At the r²SCAN level, the (010) surface of Mg2Si (Pnma) (6.3 Å film) shows an E_surf of 1.00 J m⁻².

According to r²SCAN, the (101̄0) CaSb surface (P6₃/mmc) (4.1 Å thick film) (remark: doubtful: the cells may differ in a second way, such as a distortion that only some of them made, so their differences needn't come from the stated change) has an E_surf of 0.58 J m⁻².

At the r2SCAN+D3(BJ) level, the (100) surface of BaMgBiH (P4/nmm) (7.1 Å film) shows an E_surf of 0.77 J m⁻².

At the HSE06 level, the (10-10) surface of YScN2 (R-3m) (3.8 Å film) (remark: doubtful: it includes the strain energy of another functional's geometry) shows an E_surf of 1.96 J m⁻².